Simulation summary

[TASK] a Ge dangling bond (backed by two Si and one Ge) with N in place of the Ge near the interface of SiO2 on relaxed Si0.75Ge0.25(001), 0.9 Å into the Si0.75Ge0.25 from interface 1 (remark: one site in one model; shallow levels aren't counted): stable charge state for E_F from E_V to E_C in Si0.75Ge0.25 = 0.00 e